USbSe₄ (C2/m) / r2SCAN+rVV10 / magnetic moment 0.00 μB per atom
Sc₂Mg₂Ru (I4/mmm) / r²SCAN / magnetic moment 0.00 μB per atom
titanium(III) phosphide (P6₃/mmc) / r2SCAN+rVV10 / magnetic moment 0.00 μB per atom
Sr3MgZn7 (Cmcm) / r²SCAN / magnetic moment 0.00 μB per atom
Y₄C₅ (Pmc2₁) / r²SCAN / magnetic moment 0.00 μB per atom
MgV₄₇N₂₄ (Cm) / GGA-PBEsol / magnetic moment 0.00 μB per atom
Si₂Se (Pmmn) / r²SCAN / magnetic moment 0.00 μB per atom
paraelectric LBGO / r²SCAN / magnetic moment 0.00 μB per atom